Ti_Si defect near the polar-face SiO$_{2}$/4H-SiC interface, 1.3 Å into the 4H-SiC from interface 2, the C face, (000-1), of 4H-SiC against SiO2, at a site bonded to 4 C by hybrid DFT (HSE06) (remark: one site in one model; includes a wider rearrangement of the stack; its depth differs with its charge) -> transition level above valence band of 4H-SiC (0/-2) 2.70 eV, transition level below conduction band of 4H-SiC (0/-2) 0.44 eV, transition level above valence band of amorphous SiO2 (0/-2) 5.06 eV, transition level below conduction band of amorphous SiO2 (0/-2) 2.41 eV